compound & symmetry & functional & result & experiment \\
\hline
Cs1 O4 Sb2 Tl1 & C2 & r2SCAN+rVV10 & density 6.00 g/cm³; energy above competing phases 19 meV/atom; cohesive energy 3.94 eV/atom & - \\
Hf2 Li1 N4 V1 & I-4m2 & DFT-PBEsol & density 9.65 g/cm³; states at Fermi level 0.41 per eV per atom & - \\
Ba1 Cu1 H3 & Pm-3m & DFT-r2SCAN & density 5.66 g/cm³; cohesive energy 2.94 eV/atom; states at Fermi level 0.058 per eV per atom & - \\
Ba2 F7 Sc1 & Immm & DFT-r2SCAN & density 5.12 g/cm³; energy above competing phases 127 meV/atom; cohesive energy 5.56 eV/atom & - \\
Pb2SnF6 & P21/m & r2SCAN+rVV10 & density 7.30 g/cm³; energy above competing phases 24 meV/atom; cohesive energy 4.19 eV/atom & - \\
Cs2RbCoCl6 & Fm-3m & r2SCAN+rVV10 & density 3.50 g/cm³; energy above competing phases 19 meV/atom; cohesive energy 3.33 eV/atom & - \\
B3 Hf1 Mo2 & Cmcm & DFT-r2SCAN & density 10.13 g/cm³; energy above competing phases 47 meV/atom; cohesive energy 6.70 eV/atom; states at Fermi level 0.27 per eV per atom & - \\
Nd2 O6 U1 & Immm & DFT-r2SCAN & density 8.45 g/cm³; energy above competing phases -50 meV/atom & - \\
Na1 S2 Y1 & R-3m & DFT-r2SCAN & density 3.23 g/cm³; energy above competing phases -163 meV/atom; cohesive energy 4.92 eV/atom & - \\
Ca1 Cl4 Hg1 & P4/nbm & r2SCAN+rVV10 & density 4.26 g/cm³; energy above competing phases 34 meV/atom; cohesive energy 3.16 eV/atom & - \\
Ba1 P2 Pb2 & P-3m1 & r2SCAN+rVV10 & density 6.64 g/cm³; energy above competing phases 15 meV/atom; cohesive energy 3.72 eV/atom & - \\
Cl3 Ge1 Rb1 & P-3m1 & r2SCAN+rVV10 & density 2.80 g/cm³; energy above competing phases 54 meV/atom; cohesive energy 3.28 eV/atom & - \\
B2O3-I & - & DFT-r2SCAN & density 2.53 g/cm³; energy above competing phases -1925 meV/atom; cohesive energy 6.72 eV/atom & density 2.56 g/cm³ (B2O3-I (hexagonal)), cohesive energy 6.4718 eV per atom (hexagonal, 0 K) \\
Al1 H6 O6 P3 & R-3 & DFT-r2SCAN & density 2.14 g/cm³; energy above competing phases 38 meV/atom; cohesive energy 4.26 eV/atom & - \\
Li5InO4 & P2/m & r2SCAN+rVV10 & density 3.93 g/cm³; energy above competing phases 5 meV/atom; cohesive energy 4.21 eV/atom & - \\
Mn1 Na1 Sb1 & P4/nmm & DFT-r2SCAN & density 4.19 g/cm³; cohesive energy 2.71 eV/atom & density 4.39 g/cm³ (Cu2Sb type, measured density) \\